Computed values

near-interface oxygen vacancy in the Al2O3/As-terminated GaAs(001) stack, 2.2 Å deep in a-Al2O3 from interface 1 (top As-terminated (001) surface of GaAs), 4-fold Al-coordinated site
functional: HISS
remark: one site in one model; a metastable level in HSE06; includes a wider rearrangement of the stack; not converged with the cell's size; the same calculation in HSE06 missed its lab check
ε(+1/0) − E_VBM, GaAs: 0.44 eV

arsenic dangling bond with three Ga neighbours plus an added H atom, near the interface of a HfO2 on GaAs(110) stack, depth 1.1 Å in GaAs, interface 2 = lower (110) GaAs face meeting HfO2
functional: TASK
remark: one site in one model; a metastable level in HSE06; a lower structure may be missing; the passivant doesn't stay bonded at the defect; the defect moves or rebonds away from this site; a nearby site is lower; a lower state of another sort isn't counted; includes a wider rearrangement of the stack; its depth differs with its charge; the same calculation in HSE06 missed its lab check
ε(-1/-2) − E_VBM, GaAs: 1.45 eV